Simulation summary

InOF (Pmmn) | rev-vdW-DF2 | formation energy -2.06 eV/atom
RbAsS6 (P21/m) | r2SCAN+rVV10 | formation energy -0.36 eV/atom
LaCu3 (Pmma) | r2SCAN+rVV10 | formation energy -0.14 eV/atom
LiGdGe30Te24Se8 (P1) | r2SCAN+rVV10 | formation energy -0.15 eV/atom
Ta3Ge2C2 (P63/mmc) | r2SCAN | formation energy -0.41 eV/atom
Ti2W2AlC3 (P63/mmc) | PBEsol | formation energy -0.57 eV/atom
Ba7Mg2Nb6O24 (R-3m) | HSE06 | formation energy -2.97 eV/atom
Li2Sr2Mg2SiTeSe2 (P-3m1) | r2SCAN | formation energy -1.32 eV/atom